r²SCAN run on ordered In0.5Al0.5N [Pna21, orthorhombic] finished: bulk modulus = 174 GPa